AuGaNi2 (No. 123) was studied in WC, where its average DOS within approximately ±0.4 eV of the Fermi level equals 0.708 states/eV per atom.
Within r²SCAN+rVV10, the (100) surface plane of FePPd (No. 129) (thickness t = 9.0 Å) is found to have a surface energy of 1.55 J/m².
The (001) surface of VCoSi (Pnma) (13.5 Å film) was studied in DFT-r2SCAN, where its mean nearest-neighbour distance equals 2.314 Å, its distance between the top and bottom atomic planes of the slab equals 12.10 Å and its separation of the closest pair of atoms equals 2.220 Å.
The (101) surface plane of Fe5Pd4Pt (No. 123) (thickness t = 10.6 Å) was studied in HISS (remark: doubtful: the k-mesh, or the interpolation on it, may be too coarse), where its electron work function equals 4.27 eV.